| Formula | Symmetry | System | Theory | Result |
|---|---|---|---|---|
| CrY | #191 | - | r²SCAN | magnetic moment per atom 0.0 μB per atom |
| SnFe$_{2}$NiO$_{6}$ | #58 | - | r2SCAN+U | largest atomic magnetic moment 3.76 Bohr magnetons; saturation magnetic polarisation J$_{s}$ 0.00 T; energetic preference for ferromagnetism over the lowest-lying alternative ordering -180 meV per magnetic atom |
| Sn$_{2}$Ge(301) | #12 | - | r²SCAN | electron work function 4.7 eV |
| BeMnF6 | Cc | - | r²SCAN | energy relative to competing phases 9 meV per atom |
| vanadium digermanide | #180 | - | r²SCAN | bulk modulus K 145 GPa |
| IrV2O6 | Cmmm | - | r²SCAN | largest atomic magnetic moment 0.94 Bohr magnetons; saturation magnetic polarisation J$_{s}$ 0.14 T; absolute spin polarisation at the Fermi level 70 %; energetic preference for ferromagnetism over the lowest-lying alternative ordering 7 meV per magnetic atom |
| WFeB | Pnma | (112) surface | r²SCAN | surface energy 3.2 J m⁻² |
| ZnBe$_{2}$P$_{2}$ | #115 | - | r²SCAN | ΔE$_{f}$ -0.3 eV/atom |